1. zinc-blende SiGe, point defect Co_{i}, an ordered alloy, charge +1, spin 1, about Td symmetry, nucleus: Co with 4 Si at 2.45 to 2.46 Å and 6 Ge at 2.80 to 2.81 Å, part of the defect and with the most spin: DD-PBE0 on HSE06 geometries (remark: transition-metal guests' couplings missed their lab check; the orbital term is left out, and may be large) isotropic ⁵⁹Co hyperfine coupling a -107 MHz, axial ⁵⁹Co hyperfine coupling b (A∥ = a + 2b) 0.00 MHz